First-principles data

Calculations on Sn3GeO4 (Cm) with rev-vdW-DF2 yield an a of 5.024 Å, a lattice parameter b of 4.623 Å, a length of lattice vector c of 11.83 Å, a crystal density of 5.957 g cm⁻³, a nearest-neighbor distance averaged over all atoms of 2.082 Å and a β (conventional cell) of 91.30 °.
With PET-OMAD-S (machine-learned potential), we obtain for Ga₃PAs₂ (No. 156) (P3m1-ordered, unlike-pair fraction 17%) a heat of formation of -0.33 eV atom⁻¹.
With PBE, we obtain for WGeSi (No. 63) a volume per atom of 14.5 Å³/atom.
With PBEsol, we obtain for normal spinel magnesium gallate a volume per atom of 10.4 Å³/atom.
With PBEsol, we obtain for intermetallic Fe₃CoAu₂ (No. 156) a DOS near E_F (about ±0.2 eV) of 1.246 states/eV per atom, a spin polarisation near the Fermi level of -72.71 % and a highest spin moment of any atom of 2.747 Bohr magnetons.
With MS2, we obtain for Mn₂SbPb (No. 187) (ε_biax = +2% in the (0001) plane, all other strains zero) a theoretical bandgap of 0.00 eV.
With PBEsol, we obtain for ordered Al₀.₅Ga₀.₅VSe₄ (No. 5) (biaxially strained by -0.75% in the (001) plane) (remark: doubtful: the gap is so narrow that the bands may be crossed or inverted) a theoretical bandgap of 0.10 eV.
Calculations on gold copper vanadium sulfide (AuCuV₂S₄) (No. 187) with PBE yield a volume per atom of 16.7 Å³/atom.
Calculations on SrHfS₃ (strontium hafnium sulfide) (No. 99) with TPSS yield a theoretical E_g^dir of 1.343 eV.
With AM05, we obtain for ordered ZnSe₀.₅Te₀.₅ (No. 160) a theoretical bandgap of 0.62 eV. In the lab, ZnSe0.5Te0.5 (alloy, F-43m) shows a band gap of 2.12 eV.
With MACE-MPA-0 (machine-learned potential), we obtain for a nanosheet of ordered Si₀.₅Ge₀.₅SSe an average in-plane Young's modulus Y_2D of 71.95 N/m.
With PET-MAD-S 1.6 (machine-learned potential), we obtain for calcium beryllium nitride (CaBe₂N₂) (No. 164) a modulus of rigidity (Hill average) of 143.5 GPa, a Hill Young's modulus E_H of 330.5 GPa, an elastic tensor component C11 of 307.4 GPa, an elastic tensor component C12 of 54.88 GPa, an elastic tensor component C13 of 71.88 GPa and an elastic tensor component C33 of 433.1 GPa.